Within r²SCAN, FeRu₂Ir₉ (P4/mmm) is found to have an incompressibility of 345 GPa.
Ca4Ag3F12 (Im-3) was studied in r²SCAN, where its Curie point equals 1.8 K, its mean-field transition temperature TMF equals 2.0 K, its TCW equals 2.0 K and its total magnon bandwidth W_mag equals 5.1 meV.
C15H10F2O (P-1) was studied in r²SCAN+rVV10, where its calculated density equals 1.50 g/cc.
Within r²SCAN shifted to the HSE06 gap, TlSc(SO₄)₂ (P3̄m1) is found to have a long-wavelength index of refraction of 1.66, an electronic contribution to the dielectric constant of 2.74, an index of refraction at 589 nm of 1.68, a birefringence in the long-wavelength limit of 0.010, a Δn(589 nm) of 0.010 and a Vd of 49.
Bi₂NiSnO₆ (P2₁/c) was studied in r²SCAN+U, where its C11 equals 239 GPa, its C12 equals 116 GPa, its C13 equals 118 GPa, its C22 equals 231 GPa, its C23 equals 129 GPa and its C33 equals 240 GPa.
Within r²SCAN, Ni₂CoGe (P4/mmm) is found to have a Ni 3d orbital occupancy per atom of 8.9, an occupied Ni 3d band center relative to the Fermi level of -2.16 eV, a Co 3d orbital occupancy per atom of 7.8, an occupied Co 3d band center relative to the Fermi level of -2.57 eV, a Ge 4s orbital occupancy per atom of 1.5 and an occupied Ge 4s band center relative to the Fermi level of -9.88 eV.
Within r²SCAN, NaLi₂Cl₃ (I4/mmm) is found to have a V/N of 19 Å3/atom.
CsKPuBr6 (Cc) was studied in r²SCAN+U, where its absolute local spin moment on Pu including SOC equals 3.83 μB and its net spin moment with SOC equals 3.87 μB per formula unit.
Within r²SCAN, PtCu₂Au₂ (Cmmm) is found to have a mean Bader atomic volume of platinum of 17.2 Å3, a mean Bader atomic volume of copper of 10.4 Å3 and a mean Bader atomic volume of gold of 18.5 Å3.
Within r²SCAN+rVV10, YMnInTe₃ (P2₁/m) is found to have a mean Bader atomic volume of yttrium of 16.5 Å3, a mean Bader atomic volume of manganese of 15.4 Å3, a mean Bader atomic volume of indium of 30.2 Å3 and a mean Bader atomic volume of tellurium of 44.0 Å3.
Within r²SCAN+rVV10, RbPd2Te3 (R-3m) is found to have a Te 5p orbital occupancy per atom of 4.4 and a band center ε_5p − E_VBM of occupied Te states of -2.66 eV.
Within r²SCAN, Ti₆MoAl₅ (Cmmm) is found to have a Js of 0.097 T and a spin polarisation at the Fermi level of 4 %.